Simulation summary

Rh2Ag2Cu10TaAl [Fmm2] was studied in optB88-vdW (remark: doubtful: it includes the strain energy of another functional's geometry), where its mixing enthalpy with respect to Pmm2 RhAgCu5Al and Pmm2 RhAgCu5Ta equals 13.55 meV/atom.